First-principles data

PBEsol run on SrCu2Sb2 (Cmme) finished: mean density of states in a window of roughly ±0.4 eV centred on E_F = 0.281 states/eV per atom
LDA run on Pt3SSe5 (R3) finished: mean density of states in a window of roughly ±0.4 eV centred on E_F = 0.195 states/eV per atom
r2SCAN+rVV10 run on trinickel tetrasulfide (Ni3S4) (I41/amd), neutral Ni on the S site (NiS), 28 atoms/cell finished: mean density of states in a window of roughly ±0.4 eV centred on E_F = 0.501 states/eV per atom
WC run on Bi3SbTa4Se16, 2D form finished: mean density of states in a window of roughly ±0.4 eV centred on E_F = 0.297 states/eV per atom
revPBE run on Be2GaTi3 (P-3m1) finished: mean density of states in a window of roughly ±0.4 eV centred on E_F = 0.684 states/eV per atom
PBEsol run on rock-salt nickel monohydride, neutral interstitial B (B_i), 32 atoms/cell finished: mean density of states in a window of roughly ±0.4 eV centred on E_F = 0.360 states/eV per atom
AM05 run on TiZrCN (R3m), neutral N on the C site (NC), 28 atoms/cell finished: mean density of states in a window of roughly ±0.4 eV centred on E_F = 0.313 states/eV per atom
SCAN run on Mo6TlSe8 (R-3), Br substituting for Se (3-fold site), 1 in 16 finished: mean density of states in a window of roughly ±0.4 eV centred on E_F = 0.415 states/eV per atom
PBEsol run on YNi2Si2 (I4/mmm), neutral Y vacancy, 25-atom cell finished: mean density of states in a window of roughly ±0.4 eV centred on E_F = 0.634 states/eV per atom
TPSS run on PbGe11 (P3m1), neutral Ge monovacancy (VGe) (site 5 of 11), 48 atoms/cell finished: mean density of states in a window of roughly ±0.4 eV centred on E_F = 0.156 states/eV per atom
LDA run on 1T-titanium(IV) selenide (P-3m1), Sc substitutional on Ti (ScTi), -3.6% (0001) epitaxial strain, dopant fraction 1/9 finished: mean density of states in a window of roughly ±0.4 eV centred on E_F = 0.349 states/eV per atom
PBEsol run on lanthanum hexaboride (LaB6) (Pm-3m), neutral native La interstitial (La_i), 28 atoms/cell finished: mean density of states in a window of roughly ±0.4 eV centred on E_F = 0.230 states/eV per atom
r2SCAN+D3(BJ) run on ZrPtS2Se2 (P3m1) finished: mean density of states in a window of roughly ±0.4 eV centred on E_F = 0.074 states/eV per atom
r2SCAN run on VSi3C4 (P3m1), N substitutional on C (N_C) (site 4 of 4), 1-in-16 replacement finished: mean density of states in a window of roughly ±0.4 eV centred on E_F = 0.225 states/eV per atom, spin polarization near the Fermi level = 33.40 %, total spin magnetic moment of the cell = 3.908 μB, maximum local spin moment = 0.717 μB
PBE+D3(BJ) run on zirconium(III) bromide (ZrBr3) (P63/mcm) (remark: doubtful) finished: mean density of states in a window of roughly ±0.4 eV centred on E_F = 0.294 states/eV per atom
PBE run on PdGa5 (I4/mcm) (remark: doubtful) finished: mean density of states in a window of roughly ±0.4 eV centred on E_F = 0.240 states/eV per atom